| Compound | System | Method | Remark | Result |
|---|---|---|---|---|
| the reaction AlHF* → AlF* + H* on Mo(110) | - | RPBE//rev-vdW-DF2 | this method puts whole depositions too far uphill | surface reaction energy ΔE, each adsorbate in its own cell -0.32 eV |
| the reaction Mo(CO)6* → Mo(CO)5* + CO* on Si-terminated tetragonal MoSi2(112) precovered with 2.4 Cl per nm² | 1.65 nm² cell | rev-vdW-DF2 | this method puts whole depositions too far uphill | surface reaction energy ΔE, each adsorbate in its own cell -0.69 eV |
| BF2* → BF* + F* on Rh(211) | - | RPBE//rev-vdW-DF2 | not checked against measurements | surface reaction energy ΔE, each adsorbate in its own cell -0.08 eV |
| dissociation of cyclo[CH2CH2CHCHCH]* into CpH* and H* on the Ru(0001) surface | - | RPBE//rev-vdW-DF2 | not checked against measurements | surface reaction energy ΔE, each adsorbate in its own cell -0.35 eV |
| reaction Ir(acac)* → Ir(CH3C(O)CHC(CH2)O)* + H* on Si-terminated IrSi(011) (axes b < a < c) | acac: acetylacetonate | optB88-vdW//rev-vdW-DF2 | this method puts whole depositions too far uphill | surface reaction energy ΔE, each adsorbate in its own cell 0.12 eV |
| α-cristobalite SiO2(101) with a single-silanol density of 4.9 nm⁻² | reaction O-AlMe2* + NH2 → O-AlMe(CH2)* + NH3 (hydrogen abstraction by a radical; following O-H* + AlMe3 → O-AlMe2* + CH4; the grafted Al is bonded to one O and one OH of the surface), 1.63 nm² surface cell | RPBE//r2SCAN+rVV10 | not checked against measurements | ΔE_rxn (separated reactants → separated products) -0.48 eV; relative energy of the adsorbed product state before desorption (separated reactants = 0) -0.58 eV; E_des of the gas-phase product 0.10 eV |
| CHCC(C)CHCHC* + O* → CCHCHC(C)CC* + OH* on Ir(211) | - | r2SCAN+rVV10//rev-vdW-DF2 | not checked against measurements | surface reaction energy ΔE, each adsorbate in its own cell 0.22 eV |
| hydroxylated monoclinic ZrO2(-111) with 4.5 bridging OH nm⁻² | reaction O-H* + Ru(EtCp)2 → O-Ru(EtCp)* + EtCpH (Ru(EtCp)2 = bis(ethylcyclopentadienyl)ruthenium) at a full inhibitor layer of butanethiol (bound by BuSH + OH* → C4H9S* + H2O; 3.0 per nm²), less one molecule per cell,, 1.33 nm² surface unit cell | optB88-vdW//r2SCAN+rVV10 | not checked against measurements; other bonds change too | reaction energy to the adsorbed products, relative to the separated reactants 0.77 eV; ΔE_rxn (separated reactants → separated products) 0.91 eV |
| Me-amd* + SiH3* formation from SiH3N(C(CH3)(NCH3))(CH3)* on a (111)-oriented Cu surface | Me-amd: N,N'-dimethylacetamidinate | RPBE//rev-vdW-DF2 | not checked against measurements | surface reaction energy ΔE, each adsorbate in its own cell -0.35 eV |
| Si0.5Ge0.5(100)-(2×1) with one H per dimer atom | etch step F2(g) → F (on a further Si) + F (on its neighbour Si), with the surface's Si-Si and Ge-Si parted (the first reaction of F2 near the Ge-Si back bond of (*Si)2(*SiH)GeH), four-coordinate silicon site, initial bond distances 2.36, 2.36 and 2.39 Å to silicon and 2.41 Å to germanium, 1.22 nm² cell | HSE06-D3(BJ)//r2SCAN+rVV10 | not checked against measurements; one random arrangement of the alloy | E(product) − E(separated reactants) -5.10 eV |
| bare W(110) surface | reaction [C4H3N]H* + HfCp(NMe2)3 → [C4H3N]Hf(C5H5)(NMe2)2* + HNMe2 (HfCp(NMe2)3 = (cyclopentadienyl)tris(dimethylamido)hafnium) at a full inhibitor layer of pyrrole (bound by pyrrole → C4H4N* + ½ H2; 4.7 per nm²), 1.48 nm² surface unit cell | r2SCAN+rVV10 | not checked against measurements | reaction energy to the adsorbed products, relative to the separated reactants 0.29 eV; ΔE_rxn (separated reactants → separated products) 0.47 eV |
| otherwise H-covered AlN(0001) | reaction NH2* + H* → NH3(g) (recombinative desorption) at two neighbouring top atoms (Al-NH2 and Al-H), H on three top atoms in four, 1.00 nm² cell | r2SCAN+rVV10 | not checked against measurements; the surface rearranged as it relaxed | energy of the separated products relative to the initial state 4.22 eV |
| Ti(NH3)F* → Ti(NH3)* + F* on N/Ti-terminated TiN(100) | - | RPBE//rev-vdW-DF2 | this method puts whole depositions too far uphill | surface reaction energy ΔE, each adsorbate in its own cell 1.02 eV |
| CH3CN* → CH2CN* + H* on Co(0001) | - | optB88-vdW//rev-vdW-DF2 | not checked against measurements | surface reaction energy ΔE, each adsorbate in its own cell 0.45 eV |
| splitting of Al(CH3)3Cl* into Al(CH3)2Cl* + CH3* on the mixed aluminum/iridium-terminated IrAl(110) surface | - | optB88-vdW//rev-vdW-DF2 | this method puts whole depositions too far uphill | surface reaction energy ΔE, each adsorbate in its own cell -1.01 eV |
| surface reaction Si2H6(ads) + Cl(ads) → SiH3SiH2(ads) + HCl(ads) on Si-terminated C49 TiSi2(021) (a < c < b setting) | - | rev-vdW-DF2 | not checked against measurements | surface reaction energy ΔE, each adsorbate in its own cell 0.45 eV |